| crystal | system | theory | remark | distance between the attacked In and the leaving O [angstrom] | distance from the molecule-derived O to the attacked In site [angstrom] | d(O_molecule–H_transferred) [angstrom] | r(leaving O···transferred H) [angstrom] |
|---|---|---|---|---|---|---|---|
| In2O3 (amorphous) | reaction In-O + H2O → In-OH + H-O of one molecule with one In-O bond, at one 2.02 Å bond picked for a low transition state, with the attacked In bonded to 6 O, and the leaving O to 3 In at angles of 98° and 138° to the bond, with the molecule beside it, before it reacts | r2SCAN+rVV10 | a learned potential made the glass; other bonds change too | 2.02 | 2.34 | 1.00 | 2.38 |